Calculated properties

When diffusion of the pair of substitutional Mo and a vacancy on Al sites along the Σ5 (210)[001] symmetric tilt grain boundary in L12 Al3Sc is calculated with RPBE (remark: not checked against measurements), the defect segregation energy with respect to bulk Al3Sc (negative = bound) is -1.17 eV.